Calculated properties

PtYP [P-6m2, #187], (11-20) surface, d_slab = 8.2 Å | r2SCAN | surface energy per unit area 1.49 J m⁻²
CuIrRu [P4/nmm, #129], (110) surface, d_slab = 7.6 Å | r2SCAN+D3(BJ)-ATM | density of states N(E) averaged over approximately E_F ± 0.2 eV 0.910 states/eV per atom
Ba2GeO2Te2 [P21/m], (110) surface, 9.3 Å film | HSE12s | computed bandgap energy 1.67 eV
Ga2In2Se3Te [P1, #1] | HSE06+D3(BJ) | computed width of the largest electronic gap close to E_F 1.241 eV | computed occupied-unoccupied gap 1.241 eV
In3Rh2Sc3 [P-62m, #189], (10-10) surface, d_slab = 12.8 Å | r2SCAN+SOC | surface energy per unit area 1.56 J m⁻²
Zn2Ag3CuSi2S8 [C2, #5] | AM05 (remark: doubtful: it includes the strain energy of another functional's geometry) | formation enthalpy -0.46 eV/atom
Zn2STe [R3m], Sb substituting for S (site 1 of 2), 1 in 8 | MACE-MPA-0 (machine-learned potential) | substitutional energy 1.85 eV
Mn3Fe3Ni4 [P4/mmm], (110) surface, 5.2 Å film | HSE06 | work function Φ 4.17 eV
AuCuRb2Cl2Br4 [I4/mmm, #139], (100) surface, d_slab = 11.1 Å | r2SCAN | electron affinity (EA) 5.50 eV
GaSi3C3N [Pm, #6], neutral vacancy on the Ga sublattice, simulation box of 32 atoms | r2SCAN+rVV10 | net spin magnetization integrated over the cell 2.959 μ_B | maximum local spin moment 0.412 μ_B
AgGeTaO5 [C2/c, #15], Pt incorporated on the Ag sublattice, substitution level 1/4 | PBEsol | net spin magnetization integrated over the cell 1 μ_B | maximum local spin moment 0.547 μ_B
Zn3SSe2 [Cm, #8] | HSE06 | lattice parameter a 14.69 Å | length of lattice vector b 3.962 Å | cell length c 9.448 Å
ZrY3O [Pm-3m, #221], neutral vacancy on the O sublattice, 40-atom supercell, elemental reference states | SevenNet-0 (machine-learned potential) | defect formation energy 6.23 eV
Ga5PSb4 [Imm2, #44], (100) surface, d_slab = 6.3 Å | r2SCAN | electron affinity (EA) 4.63 eV
Zr8CN2 [C2/m, #12], (010) surface, d_slab = 7.7 Å | MS-B86bl | density of states N(E) averaged over approximately E_F ± 0.2 eV 0.824 states/eV per atom
β-USi2 [P6/mmm], (11-20) surface, 8.0 Å film | LDA (remark: doubtful: it includes the strain energy of another functional's geometry) | surface energy per unit area 1.62 J m⁻²
Pt2IrCr [P4/mmm, #123], Ga incorporated on the Pt sublattice, substitution level 1/16 | PBEsol | density of states N(E) averaged over approximately E_F ± 0.4 eV 0.945 states/eV per atom | spin polarization near E_F 54.17 % | net spin magnetization integrated over the cell 18.19 μ_B | maximum local spin moment 2.463 μ_B
AgAu5Pd6 [P2/m, #10], (001) surface, d_slab = 13.7 Å | HSE06 | density of states N(E) averaged over approximately E_F ± 0.2 eV 0.391 states/eV per atom
CuI2Br [P2_1/m, #11] | PBEsol+D3 (remark: doubtful: it includes the strain energy of another functional's geometry) | formation enthalpy -0.42 eV/atom
PtNa2Te2 [Cmc2_1, #36], (100) surface, d_slab = 7.8 Å | HSE12s | computed direct band gap 1.670 eV
Pb7S3Se4 [C2/m, #12], neutral Se-on-S antisite (site 2 of 2), 42-atom supercell, elemental reference states | PBEsol | defect formation energy 0.06 eV
Pt3Au [R-3m], neutral B interstitial, 36-atom cell | PBEsol (remark: doubtful: it relaxed to a cell whose proportions differ from the given one's by over 8%) | density of states N(E) averaged over approximately E_F ± 0.4 eV 1.060 states/eV per atom
Hg3CdMgS5 [R3m, #160], Se incorporated on the S sublattice (next to 1 Cd and 3 Hg), substitution level 1/20 | HSE06 | substitutional energy -0.02 eV
WSc6Sb2 [P31m, #157], Zr incorporated on the Sc sublattice (11-fold site), substitution level 1/18 | PBEsol | substitutional energy 0.27 eV
half-Heusler NiErSb [F-43m, #216], (110) surface, d_slab = 6.6 Å | PBEsol | average nearest-neighbour interatomic distance 2.607 Å | z_max − z_min of the slab's atomic positions 4.579 Å | closest atom–atom distance 2.547 Å
Al2AgCuS2Te2 [P1, #1] | GAM | Debye characteristic temperature from elastic data 250.4 K
Cu4Ni3Co [R3m, #160] | r2SCAN | lattice parameter a 2.483 Å | cell length c 49.50 Å | D_calc 9.224 g/cm3 | average nearest-neighbour interatomic distance 2.471 Å | closest atom–atom distance 2.437 Å
Al2PtBa [R3m, #160] | PBEsol | density of states N(E) averaged over approximately E_F ± 0.2 eV 0.724 states/eV per atom | mean Fermi velocity ⟨v_F⟩ 3.588 10⁵ m/s | Hill-averaged shear modulus G_H 28.44 GPa | Young's modulus (Voigt–Reuss–Hill average) 74.06 GPa | c11 145.2 GPa | c12 52.43 GPa
SnIr [P-3m1, #164], Be incorporated on the Sn sublattice, substitution level 1/18 | BLYP (remark: doubtful: it includes the strain energy of another functional's geometry) | substitutional energy 0.92 eV
Ca4Au2Ge [R-3m] | rMS-RPBEl | density of states N(E) averaged over approximately E_F ± 0.4 eV 0.371 states/eV per atom
rhombohedral molybdenum diboride, Al incorporated on the Mo sublattice, substitution level 1/8 | r2SCAN+SOC | density of states N(E) averaged over approximately E_F ± 0.4 eV 0.221 states/eV per atom
YRuSn3 [I4mm], (100) surface, 9.3 Å film | PBEsol (remark: doubtful: the cells may differ in a second way, such as a distortion that only some of them made, so their differences needn't come from the stated change) | density of states N(E) averaged over approximately E_F ± 0.2 eV 0.563 states/eV per atom